the Hf2Ni3CuAl2 (11-20) surface in P3m1, No. 156 (10.2 Å thick) was studied in r2SCAN, where its specific surface energy equals 2.27 J/m^2.
Within r2SCAN, the Nb2Si (101) surface in I4/mcm, No. 140 (9.8 Å thick) is found to have a specific surface energy of 2.50 J/m^2.
the PtPd6Au2 (100) surface in C2/m, No. 12 (16.7 Å thick) was studied in r2SCAN, where its specific surface energy equals 1.62 J/m^2.
the HfZrCN (11-20) surface in P3m1, No. 156 (8.0 Å thick) was studied in PET-OMat-S (machine-learned potential), where its specific surface energy equals 2.39 J/m^2.
the ordered Mg0.4Zn0.6S0.2Se0.8 (010) surface in Cm, No. 8 (6.0 Å thick) was studied in PBEsol, where its specific surface energy equals 0.50 J/m^2.
Within HISS, the BaThSb2 (11-20) surface in R-3m, No. 166 (9.2 Å thick) (remark: doubtful: it includes the strain energy of another functional's geometry) is found to have a specific surface energy of 0.82 J/m^2.
the Pd4SiP (110) surface in I4_1/amd, No. 141 (4.0 Å thick) was studied in PBEsol, where its specific surface energy equals 1.21 J/m^2.
Within PBEsol, the PtNi2Cu3 (010) surface in Cm, No. 8 (3.9 Å thick) is found to have a specific surface energy of 2.24 J/m^2.
the YSc2Pd4In (10-10) surface in R-3m, No. 166 (6.7 Å thick) was studied in MS-PBEl (remark: doubtful: it includes the strain energy of another functional's geometry), where its specific surface energy equals 1.32 J/m^2.
Within optB86b-vdW, the MgRuO4 (001) surface in P2/c, No. 13 (10.1 Å thick) (remark: doubtful: it includes the strain energy of another functional's geometry) is found to have a specific surface energy of 1.36 J/m^2.
the TiPd7 (100) surface in I4/mmm, No. 139 (3.9 Å thick) was studied in HSE06 (remark: doubtful: it includes the strain energy of another functional's geometry), where its specific surface energy equals 1.54 J/m^2.
Within PBEsol, the Ti2MoCu (110) surface in P4/mmm, No. 123 (6.7 Å thick) is found to have a specific surface energy of 2.26 J/m^2.
the MoPt3Ni3 (0001) surface in P6_3/m, No. 176 (10.7 Å thick) was studied in SevenNet-l3i5 (machine-learned potential), where its specific surface energy equals 1.68 J/m^2.
Within rev-vdW-DF2, the ordered Sn0.2Ge0.8Te (010) surface in Cm, No. 8 (4.2 Å thick) (remark: doubtful: it includes the strain energy of another functional's geometry) is found to have a specific surface energy of 0.31 J/m^2.
Within vdW-DF3-opt2, a (001)-oriented surface of baryte (BaSO4) (10.7 Å thick) (remark: doubtful: it includes the strain energy of another functional's geometry) is found to have a specific surface energy of 0.51 J/m^2.
The (010) surface of Au2Al in Cmc21 (17.7 Å film) was studied in PBEsol, where its specific surface energy equals 1.33 J/m^2.
Within PBEsol, the Ir4Ni5 (110) surface in I4/mmm, No. 139 (16.5 Å thick) is found to have a specific surface energy of 2.87 J/m^2.
the TaZn3 (10-11) surface in P6_3/mmc, No. 194 (9.4 Å thick) was studied in HISS (remark: doubtful: it includes the strain energy of another functional's geometry), where its specific surface energy equals 2.40 J/m^2.
When Ni (Fm-3m) is measured, the mean surface energy is 2.28 J/m² (solid-vapor surface). The (111) surface of Ni in Fm-3m (14.0 Å film) was studied in r2SCAN (remark: doubtful: it includes the strain energy of another functional's geometry), where its specific surface energy equals 2.12 J/m^2.
Within r²SCAN+rVV10, the TiCu2Al4 (11-20) surface in R3m, No. 160 (7.0 Å thick) is found to have a specific surface energy of 1.47 J/m^2.
the TiPSe (001) surface in Immm, No. 71 (12.0 Å thick) was studied in PET-OMAD-S (machine-learned potential), where its specific surface energy equals 1.32 J/m^2.
the tetragonal SrWO4 (101) surface (14.8 Å thick) was studied in r²SCAN+SOC (remark: doubtful: it includes the strain energy of another functional's geometry), where its specific surface energy equals 0.66 J/m^2.
the Sr2MgNiIn6 (10-10) surface in P-3m1, No. 164 (12.0 Å thick) was studied in BEEF-vdW (remark: doubtful: it includes the strain energy of another functional's geometry), where its specific surface energy equals 0.49 J/m^2.
Within PBEsol, the Fr2WOCl5 (100) surface in I4mm, No. 107 (7.1 Å thick) is found to have a specific surface energy of 0.09 J/m^2.